Calculated properties

compound	space group	system	method	remark	result	experiment
hexagonal Co2Al5	P63/mmc	Ge-for-Al substitution (next to 10 Al and 3 Co), site fraction 1/20	DFT-PBEsol	-	energy of substitution 0.63 eV	-
trigonal Ti3VAl2N2(11-20)	P3m1	7.3 Å thick film	hybrid DFT (HSE06)	-	calculated electronic band gap 0.00 eV	-
orthorhombic Cs2IrOCl5	Cmcm	-	hybrid DFT (HSE06)	-	atomic volume 30.1 A^3/atom	-
trigonal Cd4HgZnS6	P3m1	-	LMBJ	-	calculated largest gap near EF 1.964 eV; calculated gap between the highest occupied and lowest unoccupied levels 1.964 eV	-
perovskite CaRuO3(0 0 1)	-	5.3 Å thick film	MACE-MPA-0 (machine-learned potential)	-	surface formation energy 1.11 J/m2	-
tetragonal CrNi4	I4/m	-	MEAM (force field)	-	polycrystalline shear modulus in the Voigt-Reuss-Hill approximation 79.50 GPa; Young's modulus (Voigt–Reuss–Hill average) 208.9 GPa; elastic stiffness c11 272.1 GPa; elastic stiffness c12 131.5 GPa; elastic stiffness c13 157.5 GPa; elastic stiffness c33 245.2 GPa	-
NbRu4CuAl4	Amm2	(010) surface, 6.3 Å film	hybrid DFT (HSE06)	-	density of states within about 0.2 eV of the Fermi energy 0.335 states/eV per atom	-
trigonal CoPd	P3m1	-	hybrid DFT (HSE06)	doubtful: the run may have ended in a false, metastable or unconverged electronic or spin state	density of states within about 0.4 eV of the Fermi energy 0.441 states/eV per atom; spin polarization near the Fermi level -41.24 %; max. atomic spin moment ms 2.351 μB	CoPd (phase not stated): ordered moment = 2 μB (for Co, neutron diffraction)
monoclinic Cs2Cu2Cd2SeS3	Cm	-	DFT-PBEsol	doubtful: the cell and its end members may not have kept one structure	ΔH_mix relative to CsCuCdSe2 (Cmme) and CsCuCdS2 (Cmme) 1.428 meV/atom	-
cubic InNiSb(1 1 0)	F-43m	8.7 Å thick film	DFT (r2SCAN)	-	density of states within about 0.2 eV of the Fermi energy 0.332 states/eV per atom	-
tetragonal LaIr2In2(1 0 0)	I4/mmm	6.4 Å thick film	DFT-PBEsol	-	density of states within about 0.2 eV of the Fermi energy 0.810 states/eV per atom	-
hexagonal SrAuP	P-6m2	-	LAK	-	density of states within about 0.4 eV of the Fermi energy 0.202 states/eV per atom	-